| Crystal | Symmetry | Theory | Result |
|---|---|---|---|
| Fe2MnGe | Fm-3m | r²SCAN | volumetric mass density 8.20 g/cm³; energy relative to competing phases 134 meV/atom; atomization energy per atom 4.10 eV per atom; total density of states (TDOS) at EF 0.58 per eV per atom |
| Ca₃BO₃P | P6₃/mmc | HSE | computed minimum direct band gap 3.35 eV |